DFT results

orthorhombic Cu$_2$NiO$_3$ (Pmmn); hybrid DFT (HSE06); ion-clamped dielectric constant: 5.46; refraction index: 2.34; optical anisotropy Δn: 0.379; R (below E$_g$): 0.161; optical polarizability: 8.41 Å³ per formula unit
ZnNiTiO4 (Imma); r2SCAN+U and HSE06; ion-clamped dielectric constant: 4.58; ionic dielectric constant ε$_{ion}$: 34.5; refraction index: 2.14; optical anisotropy Δn: 0.152; R (below E$_g$): 0.132; optical polarizability: 9.64 Å³ per formula unit
tetragonal K$_{11}$LiMn$_4$O$_{16}$ (I-42m); r2SCAN+U and HSE06 (remark: has imaginary modes); ion-clamped dielectric constant: 2.76; refraction index: 1.66; optical anisotropy Δn: 0.002; R (below E$_g$): 0.062; optical polarizability: 47.0 Å³ per formula unit; highest longitudinal-optic (LO) polar mode frequency: 857 cm^-1
Cu2ZnSnS4 (I-42m); DFT (r2SCAN); ion-clamped dielectric constant: 9.41; ionic dielectric constant ε$_{ion}$: 2.62; refraction index: 3.07; optical anisotropy Δn: 0.112; R (below E$_g$): 0.258; optical polarizability: 27.9 Å³ per formula unit [measured: Cu2ZnSnS4 (I-4): electronic permittivity = 6.95 (Sellmeier extrapolation to infinite wavelength, spectroscopic ellipsometry), refractive index = 2.715 (at 400 nm, 300 K, spectroscopic ellipsometry)]
CsGdSiS4 (P212121); r2SCAN+rVV10 and HSE06; ion-clamped dielectric constant: 4.23; ionic dielectric constant ε$_{ion}$: 4.68; refraction index: 2.06; optical anisotropy Δn: 0.196; R (below E$_g$): 0.119; optical polarizability: 23.1 Å³ per formula unit
monoclinic La$_2$O$_2$(SeO$_4$) (C2/c); DFT (r2SCAN); ion-clamped dielectric constant: 3.84; ionic dielectric constant ε$_{ion}$: 10.9; refraction index: 1.96; optical anisotropy Δn: 0.058; R (below E$_g$): 0.105; optical polarizability: 15.0 Å³ per formula unit
BaCaFeN2 (C2/m); hybrid DFT (HSE06); ion-clamped dielectric constant: 6.37; refraction index: 2.52; optical anisotropy Δn: 0.328; R (below E$_g$): 0.187; optical polarizability: 15.1 Å³ per formula unit
triclinic NiPS$_4$ (P-1); hybrid DFT (HSE06); ion-clamped dielectric constant: 5.44; refraction index: 2.33; optical anisotropy Δn: 0.977; R (below E$_g$): 0.160; optical polarizability: 20.6 Å³ per formula unit
Sr2Ca2Bi2S (I4/mmm); r2SCAN and r2SCAN+rVV10; ion-clamped dielectric constant: 9.14; ionic dielectric constant ε$_{ion}$: 15.5; refraction index: 3.02; optical anisotropy Δn: 0.129; R (below E$_g$): 0.253; optical polarizability: 40.9 Å³ per formula unit
cubic K$_3$SbTe$_3$ (P2$_1$3); hybrid DFT (HSE06); ion-clamped dielectric constant: 4.70; refraction index: 2.17; optical anisotropy Δn: 0.000; R (below E$_g$): 0.136; optical polarizability: 36.1 Å³ per formula unit
beta-TaON (P2$_1$/c); hybrid DFT (HSE06); ion-clamped dielectric constant: 7.18; refraction index: 2.68; optical anisotropy Δn: 0.251; R (below E$_g$): 0.208; optical polarizability: 5.14 Å³ per formula unit
baddeleyite-type NbON; hybrid DFT (HSE06); ion-clamped dielectric constant: 8.40; refraction index: 2.90; optical anisotropy Δn: 0.286; R (below E$_g$): 0.237; optical polarizability: 5.46 Å³ per formula unit
monoclinic CaHPO$_3$·H$_2$O (P2$_1$/c); r2SCAN and r2SCAN+rVV10; ion-clamped dielectric constant: 2.57; ionic dielectric constant ε$_{ion}$: 3.66; refraction index: 1.60; optical anisotropy Δn: 0.036; R (below E$_g$): 0.054; optical polarizability: 7.65 Å³ per formula unit
Ba3SrRu2O9 (C2/c); hybrid DFT (HSE06); ion-clamped dielectric constant: 4.45; refraction index: 2.11; optical anisotropy Δn: 0.095; R (below E$_g$): 0.127; optical polarizability: 29.8 Å³ per formula unit
monoclinic Sr$_7$Mn$_4$O$_{13}$ (P2$_1$/c); r2SCAN+U and HSE06; ion-clamped dielectric constant: 4.01; ionic dielectric constant ε$_{ion}$: 10.7; refraction index: 2.00; optical anisotropy Δn: 0.115; R (below E$_g$): 0.111; optical polarizability: 40.4 Å³ per formula unit
monoclinic Gd$_4$B$_4$O$_{11}$F$_2$ (C2/c); r2SCAN and HSE06; ion-clamped dielectric constant: 3.44; ionic dielectric constant ε$_{ion}$: 12.8; refraction index: 1.86; optical anisotropy Δn: 0.041; R (below E$_g$): 0.090; optical polarizability: 23.2 Å³ per formula unit
α-Y$_2$NCl$_3$; hybrid DFT (HSE06); ion-clamped dielectric constant: 3.86; refraction index: 1.97; optical anisotropy Δn: 0.085; R (below E$_g$): 0.106; optical polarizability: 15.3 Å³ per formula unit
monoclinic La$_2$AlN$_3$ (C2/c); DFT (r2SCAN); ion-clamped dielectric constant: 7.31; ionic dielectric constant ε$_{ion}$: 27.8; refraction index: 2.70; optical anisotropy Δn: 0.109; R (below E$_g$): 0.212; optical polarizability: 14.9 Å³ per formula unit
tavorite-type LiV(PO$_4$)F; r2SCAN+U and HSE06; ion-clamped dielectric constant: 2.94; ionic dielectric constant ε$_{ion}$: 5.50; refraction index: 1.71; optical anisotropy Δn: 0.116; R (below E$_g$): 0.069; optical polarizability: 8.18 Å³ per formula unit
orthorhombic Sr$_4$GaMoO$_8$ (Cmmm); hybrid DFT (HSE06); ion-clamped dielectric constant: 4.02; refraction index: 2.01; optical anisotropy Δn: 0.023; R (below E$_g$): 0.112; optical polarizability: 23.1 Å³ per formula unit
orthorhombic NbOF$_3$ (P2$_1$2$_1$2$_1$); hybrid DFT (HSE06); ion-clamped dielectric constant: 2.94; refraction index: 1.71; optical anisotropy Δn: 0.156; R (below E$_g$): 0.069; optical polarizability: 6.23 Å³ per formula unit
BaSrAg2Te2F2 (P4mm); DFT (r2SCAN); ion-clamped dielectric constant: 5.68; ionic dielectric constant ε$_{ion}$: 7.73; refraction index: 2.38; optical anisotropy Δn: 0.296; R (below E$_g$): 0.167; optical polarizability: 27.9 Å³ per formula unit
B-type Sc$_2$O$_3$ (C2/m); DFT (r2SCAN); ion-clamped dielectric constant: 4.63; ionic dielectric constant ε$_{ion}$: 18.6; refraction index: 2.15; optical anisotropy Δn: 0.052; R (below E$_g$): 0.134; optical polarizability: 7.24 Å³ per formula unit [measured: Sc2O3 (Ia-3): electronic permittivity = 3.96 (square of refractive index); Sc2O3 (cubic, Ia-3): refractive index = 1.964]
FeGaF6 (R-3, No. 148); hybrid DFT (HSE06); ion-clamped dielectric constant: 2.35; refraction index: 1.53; optical anisotropy Δn: 0.015; R (below E$_g$): 0.044; optical polarizability: 7.14 Å³ per formula unit